DFT results

ωB97M-V//PBE0-D3(BJ) predicts that the gas-phase reaction In(thd)3 → In(thd)2 + thd (thd: 2,2,6,6-tetramethyl-3,5-heptanedionato) (remark: not checked against measurements) has a BDE_298 of 397.0 kJ mol⁻¹, a free energy change ΔG for the reaction at 298 K, 1 bar of 320 kJ mol⁻¹, a free energy change ΔG for the reaction at 500 K, 1 bar of 265 kJ mol⁻¹ and a free energy change ΔG for the reaction at 700 K, 1 bar of 211 kJ mol⁻¹.
CCSD(T)//ωB97X-D3(BJ) gives gaseous SiHClI2 (name: chlorodiiodosilane) (remark: not checked against measurements) an AIE (cation rearranges) of 9.41 eV, an EA_ad of 1.26 eV and a vertical detachment energy of the anion of 2.51 eV.
r²SCAN+rVV10 gives a polar Pca2_1 ZrO2(001) slab between the O faces of two IrO2(100) electrodes shorted together (8 cation planes thick, rutile IrO2 strained to fit the film, single domain, polarization counted from cubic fluorite, polarity named as it started, at the interface that the polarization points away from) (remark: not checked against measurements; the film didn't stay uniform, so its phase and any polarization are only the starting ones; an electrode reconstructed; an interface reacted; the film reconstructed here) a density of atomic contacts across the interface between film-side Zr and electrode-side Ir of 15.0 per nm², a shortest Zr(film)–Ir(electrode) distance of 2.77 angstrom and an average length of interfacial contacts between Zr atoms of the film and Ir atoms of the electrode of 3.40 angstrom.
ωB97M-V//ωB97X-D3(BJ) predicts that the reaction SnOI2(g) + e⁻ → SnI2⁻(g) + O(g) (remark: not checked against measurements) has a thermochemical reaction threshold ΔE(0 K) of 0.51 eV.
HSE06 hybrid DFT predicts that missing O atom with S added, near the boundary of amorphous SiO2 on amorphous InGaZnO4 (model 2) (2.3 Å into the amorphous InGaZnO4 from interface 1) (remark: one site in one model; includes a wider rearrangement of the stack; this method missed its lab check) has an E(+2/0) − EV, with EV of amorphous InGaZnO4 of 1.51 eV.
RPBE on r²SCAN geometries predicts that 1/3[-1-123](11-22) slip in Ru (space group No. 194) (remark: not checked against measurements) has an unstable stacking fault energy γ_usf with in-plane relaxation also allowed of 2045 mJ/m².
r2SCAN meta-GGA gives an O atom (bonded to 3 Ga; 3.35 Å from the defect) at interstitial H (charge +1; as a hydroxyl; nearest metals Ga at 2.5 Å, Ga at 2.5 Å, Ga at 2.7 Å, Ga at 2.8 Å and Ga at 3.1 Å) in amorphous In-Ga oxide (In:Ga = 1:5) (remark: such values missed their lab check; a learned potential made the glass) a ¹⁷O C_Q of 4.52 MHz and an electric field gradient asymmetry parameter of 0.65.
r²SCAN+rVV10 gives Si-doped wurtzite Al0.75Sc0.25N with Si on 6.25% of cation sites and charge-compensating vacancies on 2.08% of cation sites (stress-free, one quasi-random Al32Sc12Si3N48 cell, single domain) an electronic (clamped-ion) part of the piezoelectric coefficient e33 of -0.50 C/m2, an ion-relaxation contribution to e33 of 2.73 C/m2 and a C33 at fixed internal atomic coordinates of 399 GPa.